Computed values

compound, symmetry, case, method, remark, result
Hf6CO2, P-31m, -, vdW-DF2, -, mean atomic volume 17 Å³/atom
PtSbSe, P3m1, "(11-20) facet, 15.5-Å-thick slab", PBEsol, -, surface energy per unit area 0.9 J/m^2
Mg2PbS3, P-3m1, -, HISS, -, calculated minimum direct band gap 2.944 eV
BeZn3Se4, I-42m, "(100) facet, 13.8-Å-thick slab", HSEsol, -, calculated minimum direct band gap 1.879 eV
CdBi2PbO6, R3, "N substituting for O (site 1 of 2), 1 in 24", HISS, -, total spin magnetic moment of the cell 1 μ_B; largest atomic spin magnetic moment 0.772 μ_B
Ga6Al2N5As3, P1, "neutral H interstitial, 32-atom cell", r2SCAN, -, electronic density of states near the Fermi level (within about 0.4 eV) 0.100 states/eV per atom
AgIn6Au5Sn3, P1, -, r2SCAN, -, electronic density of states near the Fermi level (within about 0.4 eV) 0.334 states/eV per atom
CrIrCo2, Cmcm, -, PET-OMat-S (machine-learned potential), -, mean atomic volume 12 Å³/atom
Sc2ZnAl3, Pmm2, "neutral Zn vacancy (VZn), calculated in a cell of 36 atoms", PBEsol, -, electronic density of states near the Fermi level (within about 0.4 eV) 0.554 states/eV per atom
CaCu3Ge4O12, Im-3, -, PBEsol, -, bulk modulus B 218 GPa
LaAgOSe, P4/nmm, "(100) surface, 10.2 Å film", LDA, doubtful: it includes the strain energy of another functional's geometry, surface energy per unit area 1.0 J/m^2
Ta4ZnGaC2, P-6m2, "(11-20) facet, 4.6-Å-thick slab", HISS+SOC, -, WF 3.8 eV